First-principles data

We ran DFT (PBEsol) on PtMn5 in Cmmm and found that its density of states within about 0.4 eV of the Fermi energy is 0.998 states/eV per atom and its maximum atom-resolved spin moment is 2.526 μ_B.
We ran BLYP on Ag2FeGeSe4 in Pmn21 (remark: not the ground state) and found that its net magnetic moment μ is 0.50 μB per atom.
When PdRhCoY4 in P2/m is calculated with hybrid DFT (HSE06), the cell volume per atom is 22.3 Å3/atom.
When KCdCl2Br in P4/mmm is calculated with PET-OMAD-S+D3(BJ) (machine-learned potential), the cell volume per atom is 28.0 Å3/atom.
When Ni4RhFe in Amm2 (+2% biaxial strain in the (001) plane, other dimensions held) is calculated with DFT (r2SCAN), the calculated band gap is 0.00 eV.
We ran PET-OMat-S (machine-learned potential) on Mg4HgSe5 in I4/mmm and found that its single-crystal elastic constant C44 is 29.66 GPa, its Poisson's ratio (Voigt–Reuss–Hill average) is 0.261, its aggregate compressional wave velocity V_P is 4.368 km s⁻¹, its polycrystalline transverse sound velocity is 2.486 km s⁻¹ and its θ_D from the mean sound velocity is 293.9 K.
When Pb3S2Te in P-3m1 (P-3m1 order with 17% unlike pairs) is calculated with hybrid DFT (HSE06), the cell volume per atom is 29.0 Å3/atom.
When LiGe2P3 in Cm is calculated with DFT (PBEsol) (remark: doubtful: it relaxed to a cell whose proportions differ from the given one's by over 8%), the cell volume per atom is 19.9 Å3/atom.
When Ag4Ni3Mo in R3m is calculated with PET-OMat-S (machine-learned potential), the E_form is 0.31 eV/atom.
We ran DFT (PBEsol) on rock salt PbTe and found that its Voigt–Reuss–Hill shear modulus is 27.29 GPa, its polycrystalline Young's modulus (Hill) is 68.08 GPa, its single-crystal elastic constant C11 is 126.2 GPa, its single-crystal elastic constant C12 is 4.31 GPa and its single-crystal elastic constant C44 is 14.86 GPa. As measured, it has a shear modulus of 22.6 GPa, a Young's modulus of 54.1 GPa (rock salt, ultrasonic sound velocity), a C11 of 105.3 GPa (altaite, 298 K), a C12 of 7.64 GPa (single crystal, 303.2 K) and a C44 of 13.43 GPa (rock salt, 300 K).
When WRh3 in Pm-3m is calculated with PET-MAD-S 1.6 (machine-learned potential) (remark: without LO-TO splitting), the highest Γ-point phonon frequency is 215 1/cm.
We ran DFT (r2SCAN) on Sb2CrO2S3 in I4/mmm (spins ferromagnetic) (remark: doubtful: it includes the strain energy of another functional's geometry) and found that its E_form is -0.78 eV/atom.
When HfZr2Pd4As4 in Pm is calculated with hybrid DFT (HSE06) (remark: doubtful: the average over energy may be far from the value at the Fermi level itself, and can even change the other way), the density of states within about 0.4 eV of the Fermi energy is 0.117 states/eV per atom.
We ran DFT (PBEsol) on BiFeO4 in I4_1/a (at 6 GPa) and found that its density of states within about 0.4 eV of the Fermi energy is 0.402 states/eV per atom, its spin polarization ratio near the Fermi energy is 51.33 % and its maximum atom-resolved spin moment is 2.186 μ_B.
When FeMn2Sr3O9 in P3m1 is calculated with DFT (r2SCAN), the calculated band gap is 0.00 eV.
When GaAlS2Te in Pmm2 is calculated with DFT (r2SCAN) (remark: doubtful), the electron band mass is 0.53 mₑ.